Computed values

At the r²SCAN level, a Ga atom (with a share of the trapped electrons; neighbours O at 1.93, 1.95, 2.05 and 2.12 Å; nearest metal Zn at 2.66 Å; 1.61 Å from the defect) at an O vacancy (charge 0; the missing O was bonded to 1 Ga and 2 Zn; nearest metals Ga at 1.6 Å, Zn at 1.7 Å, Zn at 1.7 Å, Zn at 3.0 Å and Zn at 3.2 Å) in amorphous InGaZnO_x (In/Ga/Zn molar ratio 5/1/3) (remark: a learned potential made the glass) shows a ns(defect) − ns(no defect) within the same atom's sphere of 0.08. According to r²SCAN, a Ga atom (with a share of the trapped electrons; neighbours O at 1.92, 1.92 and 1.93 Å; H at 2.15 Å; nearest metal Ga at 2.44 Å; 1.54 Å from the defect) at an O vacancy holding one H (charge -1; as H on metal; the missing O was bonded to 3 Ga; nearest metals Ga at 1.5 Å, Ga at 1.7 Å, Ga at 1.9 Å, Ga at 3.3 Å and Ga at 3.5 Å) in non-crystalline Ga-Zn oxide of metal composition Ga:Zn = 5:1 (remark: a learned potential made the glass; metals trap two of the electrons, and in HSE06 such forms are almost never as stable as charge +1) has a ns(defect) − ns(no defect) within the same atom's sphere of 0.09. At the r²SCAN level, a Ga atom (with a share of the trapped electrons; neighbours O at 1.90, 1.93, 1.93 and 2.11 Å; nearest metal Zn at 2.52 Å; 1.67 Å from the defect) at an O vacancy (charge 0; the missing O was bonded to 1 In, 1 Ga and 2 Zn; nearest metals Zn at 1.5 Å, Ga at 1.7 Å, In at 1.9 Å, Zn at 2.6 Å and Zn at 3.6 Å) in amorphous InGaZnO_x (In/Ga/Zn molar ratio 2/1/2) (remark: a learned potential made the glass) shows a ns(defect) − ns(no defect) within the same atom's sphere of 0.05. According to r²SCAN, an In atom (with a share of the trapped electrons; neighbours O at 2.14, 2.16 and 2.22 Å; nearest metal In at 2.72 Å; 3.39 Å from the defect) at interstitial H (charge -1; as a hydroxyl; nearest metals Zn at 2.5 Å, Zn at 2.6 Å, Ga at 2.7 Å, In at 2.8 Å and Ga at 3.0 Å) in amorphous In-Ga-Zn oxide (In:Ga:Zn = 2:1:1) (remark: a learned potential made the glass; the structure isn't a minimum in HSE06; metals trap two of the electrons, and in HSE06 such forms are almost never as stable as charge +1; includes a lasting rearrangement of the glass) has a ns(defect) − ns(no defect) within the same atom's sphere of 0.19. At the r²SCAN level, a Ga atom (with a share of the trapped electrons; neighbours O at 1.86, 1.88 and 1.94 Å; nearest metal In at 2.66 Å; 1.47 Å from the defect) at an O vacancy (charge 0; the missing O was bonded to 3 In and 1 Ga; nearest metals Ga at 1.5 Å, In at 1.8 Å, In at 2.4 Å, In at 3.3 Å and Ga at 3.3 Å) in non-crystalline In-Ga oxide of metal composition In:Ga = 3:1 (remark: a learned potential made the glass) shows a ns(defect) − ns(no defect) within the same atom's sphere of 0.08. According to r²SCAN, an In atom (with a share of the trapped electrons; neighbours O at 2.06, 2.07, 2.17, 2.26 and 2.27 Å; nearest metal In at 3.02 Å; 4.7 Å from the defect) at an O vacancy holding one H (charge -1; as H on metal; the missing O was bonded to 2 In, 1 Ga and 1 Zn; nearest metals Zn at 1.9 Å, Ga at 2.0 Å, In at 2.1 Å, In at 2.4 Å and Ga at 3.4 Å) in amorphous InGaZnO_x (In/Ga/Zn molar ratio 3/1/2) (remark: a learned potential made the glass; it may ionize in a larger cell; metals trap two of the electrons, and in HSE06 such forms are almost never as stable as charge +1) has a ns(defect) − ns(no defect) within the same atom's sphere of 0.05. At the r²SCAN level, a Zn atom (with a share of the trapped electrons; neighbours O at 1.89 and 1.97 Å; nearest metal Ga at 2.37 Å; 2.52 Å from the defect) at an O vacancy holding one H (charge -1; as H on metal; the missing O was bonded to 2 Ga and 1 Zn; nearest metals Ga at 1.8 Å, Zn at 2.0 Å, Ga at 2.4 Å, Zn at 2.5 Å and Zn at 3.1 Å) in amorphous InGaZnO_x (In/Ga/Zn molar ratio 1/3/6) (remark: a learned potential made the glass; it may ionize in a larger cell; metals trap two of the electrons, and in HSE06 such forms are almost never as stable as charge +1) shows a ns(defect) − ns(no defect) within the same atom's sphere of 0.08. According to r²SCAN, a Ga atom (with a share of the trapped electrons; neighbours O at 1.86, 1.87 and 1.89 Å; nearest metal Zn at 2.50 Å; 1.62 Å from the defect) at an O vacancy (charge 0; the missing O was bonded to 2 In, 1 Ga and 1 Zn; nearest metals Zn at 1.5 Å, Ga at 1.6 Å, In at 2.3 Å, In at 2.6 Å and Zn at 3.8 Å) in InGaZnO₄ (amorphous, low density, 5.53 g/cm³) (remark: a learned potential made the glass) has a ns(defect) − ns(no defect) within the same atom's sphere of 0.05. At the r²SCAN level, a Ga atom (with a share of the trapped electrons; neighbours O at 1.85, 1.92 and 1.97 Å; nearest metal Ga at 2.41 Å; 2.47 Å from the defect) at interstitial H (charge -1; as a hydroxyl; nearest metals Ga at 2.4 Å, Ga at 2.5 Å, Ga at 2.5 Å, Ga at 2.6 Å and Ga at 2.9 Å) in Ga₂O₃ in the amorphous phase (remark: a learned potential made the glass; metals trap two of the electrons, and in HSE06 such forms are almost never as stable as charge +1) shows a ns(defect) − ns(no defect) within the same atom's sphere of 0.12. According to r²SCAN, a Zn atom (with a share of the trapped electrons; neighbours O at 1.95, 1.98 and 2.10 Å; nearest metal Zn at 2.51 Å; 1.63 Å from the defect) at an O vacancy (charge 0; the missing O was bonded to 2 In and 2 Zn; nearest metals Zn at 1.6 Å, In at 2.0 Å, Zn at 2.2 Å, In at 2.6 Å and Zn at 2.7 Å) in non-crystalline In-Zn oxide of metal composition In:Zn = 1:3 (remark: a learned potential made the glass; it may ionize in a larger cell) has a ns(defect) − ns(no defect) within the same atom's sphere of 0.06. According to r²SCAN, an In atom (with a share of the trapped electrons; neighbours O at 2.11, 2.21, 2.27 and 2.27 Å; nearest metal Ga at 2.58 Å; 4.55 Å from the defect) at interstitial H (charge -1; as a hydroxyl; nearest metals Zn at 2.4 Å, Ga at 2.5 Å, In at 2.5 Å, In at 3.0 Å and Ga at 3.2 Å) in amorphous In-Ga-Zn oxide (In:Ga:Zn = 2:2:1) (remark: a learned potential made the glass; it may ionize in a larger cell; metals trap two of the electrons, and in HSE06 such forms are almost never as stable as charge +1) has a ns(defect) − ns(no defect) within the same atom's sphere of 0.16. According to r²SCAN, an In atom (with a share of the trapped electrons; neighbours O at 2.10, 2.19, 2.29 and 2.38 Å; nearest metal Ga at 3.05 Å; 4.1 Å from the defect) at interstitial H (charge -1; as a hydroxyl; nearest metals Zn at 2.3 Å, Ga at 2.4 Å, In at 2.6 Å, In at 2.6 Å and In at 2.9 Å) in amorphous InGaZnO_x (In/Ga/Zn molar ratio 10/1/1) (remark: a learned potential made the glass; it may ionize in a larger cell; metals trap two of the electrons, and in HSE06 such forms are almost never as stable as charge +1; includes a lasting rearrangement of the glass) has a ns(defect) − ns(no defect) within the same atom's sphere of 0.22. At the r²SCAN level, a Zn atom (with a share of the trapped electrons; neighbours O at 1.99, 2.06 and 2.18 Å; nearest metal Zn at 2.65 Å; 3.79 Å from the defect) at interstitial H (charge -1; as a hydroxyl; nearest metals Zn at 2.4 Å, In at 2.4 Å, In at 2.8 Å, Zn at 3.0 Å and In at 3.0 Å) in non-crystalline In-Zn oxide of metal composition In:Zn = 1:2 (remark: a learned potential made the glass; it may ionize in a larger cell; metals trap two of the electrons, and in HSE06 such forms are almost never as stable as charge +1) shows a ns(defect) − ns(no defect) within the same atom's sphere of 0.07. At the r²SCAN level, a Ga atom (with a share of the trapped electrons; neighbours O at 1.90, 1.90, 2.00 and 2.16 Å; nearest metal In at 2.65 Å; 3.3 Å from the defect) at interstitial H (charge -1; as a hydroxyl; nearest metals Ga at 2.5 Å, Ga at 2.5 Å, Ga at 2.5 Å, In at 2.5 Å and Ga at 3.1 Å) in non-crystalline In-Ga oxide of metal composition In:Ga = 1:1 (remark: a learned potential made the glass; metals trap two of the electrons, and in HSE06 such forms are almost never as stable as charge +1; includes a lasting rearrangement of the glass) shows a ns(defect) − ns(no defect) within the same atom's sphere of 0.05. According to r²SCAN, a Zn atom (with a share of the trapped electrons; neighbours O at 1.93, 2.00 and 2.07 Å; nearest metal Ga at 2.33 Å; 2.52 Å from the defect) at interstitial H (charge -1; as a hydroxyl; nearest metals Ga at 2.5 Å, Zn at 2.5 Å, Ga at 2.6 Å, In at 3.0 Å and Zn at 3.4 Å) in amorphous In-Ga-Zn oxide (In:Ga:Zn = 1:3:2) (remark: a learned potential made the glass; metals trap two of the electrons, and in HSE06 such forms are almost never as stable as charge +1) has a ns(defect) − ns(no defect) within the same atom's sphere of 0.06. At the r²SCAN level, a Ga atom (with a share of the trapped electrons; neighbours O at 1.88, 1.95 and 1.98 Å; nearest metal In at 2.60 Å; 2.37 Å from the defect) at interstitial H (charge -1; as a hydroxyl; nearest metals Ga at 2.4 Å, In at 2.7 Å, In at 2.8 Å, In at 2.8 Å and In at 3.2 Å) in amorphous In-Ga oxide (In:Ga = 2:1) (remark: a learned potential made the glass; it may ionize in a larger cell; metals trap two of the electrons, and in HSE06 such forms are almost never as stable as charge +1) shows a ns(defect) − ns(no defect) within the same atom's sphere of 0.14. At the r²SCAN level, a Zn atom (with a share of the trapped electrons; neighbours O at 2.00, 2.01 and 2.04 Å; nearest metal Zn at 2.59 Å; 1.8 Å from the defect) at an O vacancy (charge 0; the missing O was bonded to 1 In and 3 Zn; nearest metals Zn at 1.4 Å, Zn at 1.8 Å, Zn at 1.9 Å, In at 2.3 Å and Zn at 3.0 Å) in amorphous In-Zn oxide (In:Zn = 1:1) (remark: a learned potential made the glass) shows a ns(defect) − ns(no defect) within the same atom's sphere of 0.06. At the r²SCAN level, a Zn atom (with a share of the trapped electrons; neighbours O at 1.94, 1.95 and 1.99 Å; nearest metal Zn at 2.58 Å; 2.07 Å from the defect) at an O vacancy (charge 0; the missing O was bonded to 4 Zn; nearest metals Zn at 1.5 Å, Zn at 1.7 Å, Zn at 2.0 Å, Zn at 2.1 Å and Zn at 2.8 Å) in non-crystalline Ga-Zn oxide of metal composition Ga:Zn = 1:5 (remark: a learned potential made the glass) shows a ns(defect) − ns(no defect) within the same atom's sphere of 0.05. At the r²SCAN level, an In atom (with a share of the trapped electrons; neighbours O at 2.12, 2.17, 2.26 and 2.28 Å; nearest metal Ga at 2.64 Å; 1.74 Å from the defect) at an O vacancy (charge 0; the missing O was bonded to 1 In and 2 Ga; nearest metals Ga at 1.4 Å, In at 1.7 Å, Ga at 2.9 Å, Zn at 3.3 Å and Ga at 3.4 Å) in amorphous InGaZnO_x (In/Ga/Zn molar ratio 1/2/1) (remark: a learned potential made the glass) shows a ns(defect) − ns(no defect) within the same atom's sphere of 0.12. At the r²SCAN level, a Ga atom (with a share of the trapped electrons; neighbours O at 1.88, 1.88 and 1.92 Å; nearest metal In at 2.68 Å; 1.49 Å from the defect) at an O vacancy (charge 0; the missing O was bonded to 2 In and 2 Ga; nearest metals Ga at 1.5 Å, In at 1.9 Å, In at 2.3 Å, Ga at 2.5 Å and Ga at 3.4 Å) in non-crystalline In-Ga oxide of metal composition In:Ga = 1:2 (remark: a learned potential made the glass) shows a ns(defect) − ns(no defect) within the same atom's sphere of 0.09. According to r²SCAN, a Ga atom (with a share of the trapped electrons; neighbours O at 1.88, 1.89 and 1.90 Å; nearest metal Ga at 2.42 Å; 3.06 Å from the defect) at an O vacancy holding one H (charge -1; as H on metal; the missing O was bonded to 3 Ga; nearest metals Ga at 1.8 Å, Ga at 2.4 Å, Ga at 2.5 Å, Ga at 2.6 Å and Zn at 3.0 Å) in non-crystalline Ga-Zn oxide of metal composition Ga:Zn = 2:1 (remark: a learned potential made the glass; metals trap two of the electrons, and in HSE06 such forms are almost never as stable as charge +1) has a ns(defect) − ns(no defect) within the same atom's sphere of 0.07. According to r²SCAN, an In atom (with a share of the trapped electrons; neighbours O at 2.12, 2.16 and 2.19 Å; nearest metal Zn at 2.78 Å; 2.99 Å from the defect) at interstitial H (charge -1; as a hydroxyl; nearest metals Zn at 2.5 Å, In at 2.6 Å, In at 2.8 Å, In at 2.9 Å and In at 2.9 Å) in non-crystalline In-Zn oxide of metal composition In:Zn = 5:1 (remark: a learned potential made the glass; it may ionize in a larger cell; metals trap two of the electrons, and in HSE06 such forms are almost never as stable as charge +1; includes a lasting rearrangement of the glass) has a ns(defect) − ns(no defect) within the same atom's sphere of 0.15. At the r²SCAN level, a Zn atom (with a share of the trapped electrons; neighbours O at 1.90, 1.93 and 2.05 Å; nearest metal In at 2.64 Å; 4.1 Å from the defect) at interstitial H (charge -1; as a hydroxyl; nearest metals Zn at 2.1 Å, In at 2.4 Å, Zn at 2.5 Å, Zn at 2.6 Å and Zn at 2.9 Å) in amorphous In-Ga-Zn oxide (In:Ga:Zn = 5:1:6) (remark: a learned potential made the glass; the structure isn't a minimum in HSE06; it may ionize in a larger cell; metals trap two of the electrons, and in HSE06 such forms are almost never as stable as charge +1; includes a lasting rearrangement of the glass) shows a ns(defect) − ns(no defect) within the same atom's sphere of 0.05. According to r²SCAN, an In atom (with a share of the trapped electrons; neighbours O at 2.16, 2.19, 2.30, 2.56 and 2.57 Å; nearest metal Zn at 2.77 Å; 2.01 Å from the defect) at an O vacancy (charge 0; the missing O was bonded to 2 In and 2 Zn; nearest metals Zn at 1.7 Å, In at 2.0 Å, In at 2.1 Å, Zn at 2.4 Å and In at 3.2 Å) in amorphous In-Ga-Zn oxide (In:Ga:Zn = 1:1:2) (remark: a learned potential made the glass) has a ns(defect) − ns(no defect) within the same atom's sphere of 0.12. According to r²SCAN, a Ga atom (with a share of the trapped electrons; neighbours O at 1.88, 1.90 and 1.98 Å; nearest metal Zn at 2.33 Å; 4.4 Å from the defect) at interstitial H (charge -1; as a hydroxyl; nearest metals Zn at 2.3 Å, Ga at 2.3 Å, Ga at 2.5 Å, Ga at 3.2 Å and Zn at 3.3 Å) in non-crystalline Ga-Zn oxide of metal composition Ga:Zn = 1:1 (remark: a learned potential made the glass; it may ionize in a larger cell; metals trap two of the electrons, and in HSE06 such forms are almost never as stable as charge +1; includes a lasting rearrangement of the glass) has a ns(defect) − ns(no defect) within the same atom's sphere of 0.15. According to r²SCAN, an In atom (with a share of the trapped electrons; neighbours O at 2.10, 2.18, 2.19 and 2.25 Å; nearest metal In at 2.83 Å; 3.87 Å from the defect) at interstitial H (charge -1; as a hydroxyl; nearest metals In at 2.6 Å, In at 2.7 Å, In at 2.8 Å, In at 2.8 Å and In at 3.1 Å) in In₂O₃ in the amorphous phase (remark: a learned potential made the glass; it may ionize in a larger cell; metals trap two of the electrons, and in HSE06 such forms are almost never as stable as charge +1; includes a lasting rearrangement of the glass) has a ns(defect) − ns(no defect) within the same atom's sphere of 0.11. At the r²SCAN level, a Ga atom (with a share of the trapped electrons; neighbours O at 1.87, 1.91 and 1.93 Å; nearest metal In at 2.68 Å; 1.56 Å from the defect) at an O vacancy holding one H (charge -1; as H on metal; the missing O was bonded to 3 In and 1 Ga; nearest metals Ga at 1.6 Å, In at 1.7 Å, In at 2.3 Å, In at 2.5 Å and Ga at 3.7 Å) in amorphous InGaZnO_x (In/Ga/Zn molar ratio 3/2/1) (remark: a learned potential made the glass; it may ionize in a larger cell; metals trap two of the electrons, and in HSE06 such forms are almost never as stable as charge +1) shows a ns(defect) − ns(no defect) within the same atom's sphere of 0.11. At the r²SCAN level, a Zn atom (with a share of the trapped electrons; neighbours O at 1.96, 2.09 and 2.19 Å; nearest metal Ga at 2.57 Å; 1.72 Å from the defect) at an O vacancy (charge 0; the missing O was bonded to 1 In, 1 Ga and 2 Zn; nearest metals Ga at 1.6 Å, Zn at 1.7 Å, In at 2.4 Å, Zn at 2.6 Å and Zn at 3.3 Å) in amorphous InGaZnO_x (In/Ga/Zn molar ratio 1/1/4) (remark: a learned potential made the glass) shows a ns(defect) − ns(no defect) within the same atom's sphere of 0.06. According to r²SCAN, an In atom (with a share of the trapped electrons; neighbours O at 2.15, 2.18, 2.19 and 2.28 Å; nearest metal In at 2.81 Å; 3.21 Å from the defect) at interstitial H (charge -1; as a hydroxyl; nearest metals Ga at 2.3 Å, In at 2.4 Å, In at 2.6 Å, Zn at 2.7 Å and In at 2.7 Å) in amorphous InGaZnO_x (In/Ga/Zn molar ratio 4/1/1) (remark: a learned potential made the glass; metals trap two of the electrons, and in HSE06 such forms are almost never as stable as charge +1) has a ns(defect) − ns(no defect) within the same atom's sphere of 0.13. At the r²SCAN level, an In atom (with a share of the trapped electrons; neighbours O at 2.09, 2.12 and 2.19 Å; nearest metal Ga at 2.48 Å; 2.64 Å from the defect) at interstitial H (charge -1; as a hydroxyl; nearest metals Ga at 2.3 Å, Ga at 2.4 Å, In at 2.6 Å, Ga at 2.8 Å and Ga at 3.0 Å) in non-crystalline In-Ga oxide of metal composition In:Ga = 1:5 (remark: a learned potential made the glass; metals trap two of the electrons, and in HSE06 such forms are almost never as stable as charge +1) shows a ns(defect) − ns(no defect) within the same atom's sphere of 0.19.